First-principles data

SCAN+rVV10 gives UNi2Ge2 (I4/mmm) (+1% biaxial strain in the (100) plane) a density of states within about 0.4 eV of the Fermi level of 1.627 states/eV per atom and a largest spin moment on one atom of 2.223 μB.
AM05 gives Mg$_3$Cu$_2$Zn$_2$P$_4$ (P$\bar{3}$m1, trigonal) (under uniaxial strain of -2.4% in the [11$\bar{2}$0] direction, other dimensions fixed) a density of states within about 0.4 eV of the Fermi level of 0.070 states/eV per atom.
r2SCAN meta-GGA predicts that Mg$_2$PdO$_3$ (Immm, orthorhombic) (in the Mg$_2$NiO$_3$ lattice) (remark: doubtful: a missing or small moment may come from starting with too little spin, or none) has a density of states within about 0.4 eV of the Fermi level of 0.441 states/eV per atom.
r2SCAN+D3(BJ) gives SnPt3Te8 (P-3m1) (+2% biaxial strain in the (0001) plane, other dimensions held) a density of states within about 0.4 eV of the Fermi level of 0.367 states/eV per atom, an energy relative to the unstrained cell of 11.39 meV/atom and a mean in-plane stress, positive in tension of 3.329 GPa.
DFT (PBEsol) gives V2P (Pnma) a density of states within about 0.4 eV of the Fermi level of 0.827 states/eV per atom.
rVV10 predicts that Fe7Co3PdNi3 (P4mm) (+5.4% shear strain between [001] and [100]) has a density of states within about 0.4 eV of the Fermi level of 1.027 states/eV per atom, a spin polarisation near the Fermi level of -39.95 % and a largest spin moment on one atom of 2.683 μB.
DFT (PBEsol) gives MoAl$_5$ (P6$_3$22, hexagonal) a density of states within about 0.4 eV of the Fermi level of 0.200 states/eV per atom and an energy relative to the P321 structure of -2.80 meV/atom.
WC gives ScCoC (P4$_2$/mmc, tetragonal) (alternating spin-up and spin-down (001) planes) a density of states within about 0.4 eV of the Fermi level of 0.675 states/eV per atom.
r2SCAN meta-GGA predicts that Pd6AlSb (P4/mmm) has a density of states within about 0.4 eV of the Fermi level of 0.422 states/eV per atom.
DFT-LDA predicts that MgNb$_2$O$_5$ (Cmcm, orthorhombic) has a density of states within about 0.4 eV of the Fermi level of 0.326 states/eV per atom.
r2SCAN meta-GGA gives Ga9Mn3Y (C2/m) (uniaxial ε_[001] = +3%, ε⊥ = 0) a density of states within about 0.4 eV of the Fermi level of 0.441 states/eV per atom, a spin polarisation near the Fermi level of -26.24 % and a largest spin moment on one atom of 3.383 μB.
PBEsol+SOC gives AuSbAs (P2$_1$3, cubic) (at 1 gigapascals) a density of states within about 0.4 eV of the Fermi level of 0.395 states/eV per atom.
r2SCAN meta-GGA gives Fe$_3$In$_2$B$_2$ (Cmmm, orthorhombic) (FM state) a density of states within about 0.4 eV of the Fermi level of 0.488 states/eV per atom, a spin polarisation near the Fermi level of -34.92 % and a largest spin moment on one atom of 2.681 μB.
HSE06+D3(BJ) predicts that 4Ha-TaSe$_2$ has a density of states within about 0.4 eV of the Fermi level of 0.509 states/eV per atom.
HSE06 hybrid DFT predicts that ZrNbCu2Sn4 (Cm) (at 16 GPa) has a density of states within about 0.4 eV of the Fermi level of 0.224 states/eV per atom.
optB88-vdW predicts that TaNb$_3$Co$_4$P$_4$ (Pm, monoclinic) has a density of states within about 0.4 eV of the Fermi level of 0.706 states/eV per atom.